First-principles data

Calculations on the initial uptake of (tert-butylimido)tris(dimethylamido)tantalum with no inhibitor on bare Cu(111) vs. a-SiO₂ (4.1 OH/nm²) (precursor at 10 Pa) with transition-state theory on r2SCAN+rVV10 (no better than guessing on published processes) (remark: this method missed its lab check on sticking probabilities; first steps on ideal surfaces, not a film's selectivity; one patch of a glass that a learned potential made; the slab has a lower form; this approach missed its lab check on selectivity; uptake on Cu(111) may be too high) yield a log10 of the uptake rate on Cu(111) over that on SiO2 (150 °C) of 0.0, a log10 of the uptake rate on Cu(111) over that on SiO2 (250 °C) of 0.0 and a log10 of the uptake rate on Cu(111) over that on SiO2 (350 °C) of -0.2.